Relaxed structures from a DFT study of these cases:
- P on Si's site with added H near the interface of Si4O5N2 on Si(001)
- P on Si's site near the interface of Si4O5N2 on Si(001)

They can include metastable forms and reference structures, such as a clean host or a free molecule. Learned potentials proposed many of the starting structures, and made any amorphous part.

A periodic cell (H6N22O54PSi153, charge +1), relaxed in HSE06:
236
Lattice="11.5491 0 0 0 11.5491 0 -0.5436 -0.5228 28.8671" pbc="T T T"
O 10.919 7.278 0.154
O 3.304 11.318 0.341
O 0.397 11.352 0.324
Si 10.305 11.415 0.518
Si 9.305 3.827 0.563
O 5.157 6.029 0.611
Si 4.944 11.248 0.628
Si 2.2 3.563 0.665
Si 4.577 7.537 0.674
Si 5.183 3.289 0.828
Si 9.479 7.441 0.994
Si 2.278 7.581 1.037
Si 1.849 11.35 1.134
Si 9.57 1.786 1.825
O 5.554 8.073 1.862
Si 5.472 5.236 2.048
Si 1.804 5.522 2.045
Si 9.562 9.571 1.967
Si 5.484 1.459 2.135
Si 1.848 1.828 2.242
Si 9.39 5.509 2.221
Si 5.536 9.665 2.296
Si 1.821 9.422 2.391
Si 7.586 1.719 3.263
Si 11.361 1.859 3.419
Si 7.4 5.598 3.416
Si 11.407 5.555 3.434
Si 7.623 9.649 3.391
Si 3.656 5.562 3.521
Si 11.342 9.453 3.524
Si 3.705 1.724 3.639
Si 3.693 9.569 3.749
Si 7.501 3.646 4.735
Si 7.504 7.607 4.702
Si 7.587 -0.067 4.817
Si 11.358 7.495 4.817
Si 11.366 11.449 4.787
Si 3.707 3.685 4.924
Si 11.381 3.702 4.867
Si 3.704 7.516 4.881
Si 3.646 11.45 5.061
Si 9.408 7.532 6.137
Si 9.479 -0.104 6.194
Si 1.75 3.683 6.24
Si 5.653 3.671 6.221
Si 9.415 3.699 6.166
Si 1.738 7.535 6.188
Si 5.649 7.557 6.185
Si 5.666 11.427 6.224
Si 1.669 -0.112 6.257
Si 9.419 5.63 7.539
Si 1.711 9.476 7.534
Si 9.445 9.48 7.508
Si 1.726 1.783 7.616
Si 5.636 1.766 7.599
Si 9.453 1.793 7.574
Si 1.748 5.63 7.577
Si 5.655 5.628 7.551
Si 5.625 9.483 7.552
Si 3.685 1.755 8.918
Si 3.703 5.636 8.91
Si 7.537 5.635 8.95
Si 11.355 5.635 8.919
Si 3.652 9.5 8.864
Si 7.543 9.494 8.912
Si 11.358 9.49 8.899
Si 7.542 1.76 8.958
Si 11.364 1.782 8.958
Si 3.664 7.601 10.244
Si -0.176 -0.159 10.308
Si 3.663 -0.166 10.279
Si 7.529 -0.163 10.333
Si -0.176 3.703 10.287
Si 3.692 3.681 10.252
Si 7.527 3.692 10.281
Si -0.174 7.591 10.263
Si 7.535 7.588 10.281
Si 1.774 3.659 11.617
Si 5.599 3.692 11.627
Si 9.445 3.657 11.621
Si 1.749 7.567 11.639
Si 9.468 7.616 11.626
Si 5.582 7.671 11.603
Si 1.764 -0.162 11.676
Si 5.561 -0.16 11.666
Si 9.466 -0.155 11.693
Si 9.485 5.632 12.847
Si 5.544 5.708 12.839
Si 1.758 5.59 12.934
Si 1.746 1.765 13.047
Si 5.568 1.765 13.011
Si 9.443 1.772 13.053
Si 1.802 9.468 13.062
Si 5.616 9.521 13.118
Si 9.455 9.489 13.088
Si 7.516 5.786 14.041
Si -0.193 5.438 14.24
Si 3.685 5.667 14.287
Si -0.18 1.714 14.43
Si 7.482 1.727 14.377
Si 3.672 1.814 14.419
Si -0.13 9.436 14.407
Si 3.692 9.48 14.521
Si 7.556 9.637 14.519
Si 7.324 3.865 15.273
Si -0.118 7.359 15.528
Si 7.523 7.557 15.584
Si 3.638 3.813 15.73
Si -0.189 -0.219 15.813
Si 3.733 -0.083 15.813
Si 11.25 3.623 15.82
Si 3.726 7.468 15.845
Si 7.62 -0.004 16.057
Si 9.041 3.866 16.754
Si 5.632 4.445 16.801
Si 9.476 7.076 16.793
P 1.695 6.872 16.873
Si 1.746 0.213 17.008
H 1.725 1.718 16.999
Si 1.701 4.289 17.028
Si 5.781 6.79 16.97
Si 5.577 -0.029 17.306
N 9.275 5.429 17.42
Si 9.672 -0.039 17.481
O 8.287 2.757 17.768
O 1.4 7.818 18.136
O 5.359 10.118 18.187
O 6.035 3.947 18.341
N 5.638 1.348 18.423
N 9.775 7.629 18.417
O 9.468 10.222 18.444
O 10.232 1.112 18.535
O 1.974 3.763 18.545
O 6.289 6.973 18.514
Si 6.892 2.592 18.607
Si 9.689 6.003 18.959
Si 1.846 -0.047 19.336
Si 9.384 8.937 19.423
O 11.12 5.43 19.451
O 3.416 8.66 19.486
Si 4.427 9.94 19.527
N 3.557 -0.107 19.599
Si 1.818 8.366 19.636
Si 4.535 1.318 19.791
N 1.046 1.498 19.918
Si 7.138 7.063 19.902
Si 10.869 1.316 20.034
Si 1.922 3.045 20.023
N 7.799 8.666 20.015
N 1.186 9.97 19.992
O 7.399 2.305 20.102
N 8.48 5.925 20.132
N 3.479 2.524 20.555
O 1.351 7.094 20.596
O 10.385 9.021 20.745
O 7.54 -0.308 20.818
Si 0.434 5.698 20.805
O 5.401 9.689 20.786
O 10.64 -0.023 20.892
O 10.148 2.475 20.907
H 6.13 6.839 20.939
O 1.322 4.299 20.957
Si 7.002 9.737 21.073
Si 7.039 1.182 21.237
Si -0.077 10.175 21.162
N 5.357 1.161 21.334
Si 9.014 5.65 21.743
N 10.753 5.888 22.02
H 2.887 0.53 22.07
Si 3.873 1.613 22.072
O 8.641 4.153 22.211
Si 9.251 2.665 22.273
O 7.984 1.658 22.453
O 8.082 6.699 22.547
O 7.291 9.261 22.6
O 0.592 10.349 22.634
Si 7.212 7.811 23.324
O 5.629 7.422 23.371
O 3.954 2.041 23.638
O 10.158 2.441 23.576
H 1.206 4.69 23.748
Si 10.958 6.171 23.72
O 10.8 7.751 24.076
Si 1.021 10.879 24.142
N 0.851 5.457 24.302
O 3.23 8.082 24.341
O 2.517 -0.057 24.355
H 7.079 4.365 24.351
O 9.629 5.546 24.428
O 0.042 0.531 24.573
Si 4.707 7.506 24.7
Si 3.588 1.039 24.914
Si 10.495 1.65 24.943
N 7.823 7.75 24.919
N 0.885 9.48 25.112
N 7.109 4.954 25.17
Si 8.379 6.091 25.312
O 4.914 0.263 25.419
O 4.609 6.025 25.383
Si 10.913 8.754 25.353
Si 2.198 8.49 25.543
O 9.79 9.903 25.462
O 9.226 0.907 25.616
N 5.373 8.617 25.832
O 11.039 2.751 25.978
Si 1.343 5.537 25.959
Si 7.054 8.832 26.042
N 7.272 10.553 26.037
O 3.045 1.956 26.127
Si 5.74 5.144 26.175
O 1.804 7.064 26.204
Si 8.902 11.009 26.265
O 2.472 4.461 26.383
Si 5.924 -0.084 26.659
O 10.903 7.903 26.72
O 2.953 9.359 26.662
N 5.099 3.676 26.801
N 8.878 6.165 26.93
Si 3.405 3.29 27.012
N -0.002 5.238 26.997
Si 4.448 9.096 27.184
O 6.47 1.297 27.306
Si -0.398 3.599 27.345
O 6.307 6.028 27.423
Si 10.466 6.503 27.419
O 7.456 8.377 27.552
Si 6.069 2.749 27.937
Si 7.638 6.795 27.941
N 5.089 10.537 27.885
O 9.224 11.009 27.857
O 0.706 2.84 28.232
O 4.376 7.897 28.247
O 9.864 3.568 28.285
O 7.417 3.425 28.511
H 1.215 7.281 28.545
N 3.184 2.995 28.727

A periodic cell (H6N22O54Si154), relaxed in r2SCAN:
236
Lattice="11.5491 0 0 0 11.5491 0 -0.5436 -0.5228 28.8671" pbc="T T T"
O 10.922 7.298 0.136
O 0.423 11.346 0.303
O 3.33 11.322 0.334
Si 10.327 11.414 0.498
Si 9.311 3.847 0.574
O 5.178 6.025 0.597
Si 4.973 11.255 0.63
Si 2.207 3.564 0.65
Si 4.6 7.535 0.655
Si 5.204 3.289 0.821
Si 9.487 7.447 0.99
Si 2.303 7.583 1.025
Si 1.871 11.349 1.128
Si 9.594 1.787 1.81
O 5.59 8.073 1.834
Si 5.499 5.232 2.04
Si 1.824 5.521 2.034
Si 9.589 9.572 1.96
Si 5.516 1.463 2.132
Si 1.871 1.827 2.235
Si 9.403 5.519 2.229
Si 5.573 9.662 2.287
Si 1.859 9.42 2.389
Si 7.619 1.713 3.264
Si 11.389 1.85 3.414
Si 11.433 5.548 3.43
Si 7.421 5.593 3.425
Si 7.657 9.64 3.39
Si 3.687 5.549 3.518
Si 11.377 9.441 3.514
Si 3.735 1.717 3.638
Si 3.736 9.561 3.75
Si 7.543 3.637 4.744
Si 7.542 7.598 4.709
Si 7.634 -0.081 4.818
Si 11.401 7.485 4.814
Si 11.415 11.434 4.782
Si 3.752 3.673 4.934
Si 11.423 3.691 4.865
Si 3.748 7.503 4.883
Si 3.702 11.443 5.07
Si 9.457 7.513 6.136
Si 1.792 3.666 6.247
Si 5.702 3.652 6.241
Si 9.464 3.683 6.173
Si 1.783 7.518 6.19
Si 5.694 7.539 6.196
Si 5.729 11.411 6.242
Si 9.533 11.42 6.189
Si 1.718 11.419 6.26
Si 9.479 5.615 7.547
Si 1.765 9.456 7.541
Si 9.509 9.455 7.508
Si 5.721 1.744 7.63
Si 1.78 1.762 7.625
Si 9.522 1.765 7.569
Si 1.801 5.614 7.586
Si 5.718 5.614 7.573
Si 5.685 9.459 7.57
Si 3.751 1.707 8.917
Si -0.137 5.619 8.937
Si 3.759 5.612 8.922
Si -0.133 9.458 8.912
Si 3.707 9.466 8.875
Si 7.62 9.46 8.92
Si 7.651 1.741 8.991
Si -0.133 1.752 8.972
Si 7.611 5.621 8.974
Si 3.786 3.635 10.233
Si -0.108 3.678 10.295
Si 7.669 3.686 10.317
Si -0.105 7.568 10.296
Si 3.725 7.574 10.269
Si 7.636 7.569 10.319
Si 3.706 11.34 10.297
Si 7.614 11.342 10.343
Si -0.125 11.355 10.324
Si 5.632 -0.209 11.643
Si 1.863 3.584 11.573
Si 5.709 3.633 11.593
Si 5.664 7.639 11.604
Si 9.536 -0.206 11.738
Si 9.578 3.715 11.723
Si 1.815 7.521 11.679
Si 9.567 7.613 11.707
Si 1.8 11.315 11.705
Si 5.727 5.644 12.783
Si 1.917 5.487 12.888
Si 1.783 1.713 13.037
Si 5.629 1.708 12.981
Si 9.482 1.752 13.042
Si 9.724 5.696 13.032
Si 1.822 9.411 13.138
Si 5.669 9.497 13.114
Si 9.558 9.463 13.21
Si 7.65 5.784 14.066
Si 3.879 5.564 14.191
Si -0.169 1.682 14.407
Si 3.729 1.724 14.374
Si 7.521 1.71 14.37
Si 0.143 5.418 14.415
Si 3.753 9.411 14.514
Si 7.585 9.623 14.542
Si -0.047 9.406 14.621
Si 7.346 3.846 15.259
Si 7.523 7.552 15.614
Si 3.687 3.702 15.661
Si 3.719 7.356 15.73
Si -0.189 -0.162 15.844
Si 3.723 -0.143 15.807
Si -0.271 3.518 15.817
Si 7.617 -0.004 16.071
Si 1.579 6.356 16.173
Si 0.113 7.992 16.562
Si 9.06 3.87 16.734
Si 5.633 4.415 16.776
Si 9.475 7.151 16.85
Si 1.729 4.123 16.943
Si 5.729 6.758 16.93
Si 1.748 0.228 17.035
H 1.842 1.726 16.997
Si 5.553 -0.008 17.298
N 9.232 5.458 17.373
Si 9.647 -0.035 17.514
O 8.311 2.789 17.796
O 0.71 8.697 17.965
O 5.291 10.146 18.181
O 6.046 3.961 18.335
N 5.623 1.37 18.425
O 2.061 3.752 18.506
O 6.182 6.962 18.501
N 9.609 7.609 18.546
O 9.383 10.221 18.471
O 10.192 1.117 18.58
Si 6.898 2.604 18.605
Si 9.539 5.956 18.96
O 3.113 8.816 19.223
Si 1.767 0.093 19.376
O 10.96 5.333 19.422
Si 1.474 8.647 19.408
Si 4.257 9.973 19.446
Si 9.261 8.964 19.496
N 3.49 -0.02 19.597
Si 4.5 1.372 19.789
Si 7.017 7.037 19.896
N 0.98 1.627 19.953
Si 1.912 3.147 20.008
Si 10.806 1.427 20.069
O 7.387 2.298 20.107
N 8.331 5.851 20.136
N 7.668 8.649 20.055
N 1.063 10.203 20.106
O 1.107 7.236 20.248
N 3.452 2.595 20.576
Si 0.341 5.79 20.67
O 5.206 9.63 20.726
O 7.4 -0.335 20.803
O 10.263 9.159 20.811
O 10.083 2.628 20.891
O 1.327 4.461 20.878
H 6.011 6.812 20.935
O 10.513 0.154 21.022
Si 6.81 9.723 21.055
Si 6.992 1.181 21.238
Si -0.213 10.333 21.238
N 5.312 1.199 21.348
Si 8.947 5.662 21.731
N 10.705 5.945 21.965
H 2.821 0.605 22.083
Si 3.83 1.669 22.075
Si 9.203 2.703 22.278
O 8.576 4.191 22.299
O 7.967 1.648 22.442
O 8.056 6.754 22.528
O 7.109 9.29 22.603
O 0.448 10.437 22.723
Si 7.154 7.831 23.313
O 5.59 7.366 23.386
O 10.145 2.44 23.558
O 3.928 2.079 23.653
H 1.292 4.835 23.662
Si 10.945 6.215 23.666
O 10.794 7.798 24.031
Si 0.988 10.932 24.195
H 7.046 4.425 24.312
N 0.838 5.501 24.273
O 3.206 8.106 24.347
O 2.508 -0.046 24.367
O 9.633 5.593 24.416
O 0.062 0.603 24.694
Si 4.675 7.51 24.709
Si 3.575 1.06 24.916
N 7.809 7.781 24.899
Si 10.463 1.697 24.955
N 0.871 9.514 25.141
N 7.094 4.986 25.152
Si 8.371 6.12 25.293
Si 10.895 8.784 25.322
O 4.91 0.289 25.415
O 4.569 6.037 25.415
O 9.778 9.943 25.414
O 9.187 0.946 25.613
Si 2.181 8.523 25.557
N 5.362 8.633 25.82
Si 1.338 5.564 25.934
O 10.962 2.828 25.98
Si 7.044 8.85 26.03
N 7.265 10.569 26.025
O 3.028 1.961 26.142
Si 5.729 5.159 26.172
O 1.798 7.089 26.214
Si 8.893 11.032 26.244
O 2.464 4.476 26.365
Si 5.926 -0.065 26.65
O 10.869 7.931 26.69
O 2.948 9.389 26.673
N 5.099 3.683 26.791
N 8.865 6.176 26.917
Si 3.4 3.306 27.006
N 0.001 5.275 26.984
Si 4.447 9.115 27.179
O 6.489 1.311 27.297
Si -0.396 3.644 27.351
O 6.298 6.039 27.423
Si 10.456 6.527 27.398
O 7.449 8.392 27.544
O 9.243 11.009 27.834
Si 6.084 2.765 27.925
Si 7.631 6.807 27.939
N 5.102 10.551 27.879
O 0.727 2.854 28.195
O 4.385 7.898 28.225
O 9.903 3.638 28.342
O 7.445 3.444 28.477
H 1.228 7.301 28.54
N 3.198 3.004 28.724
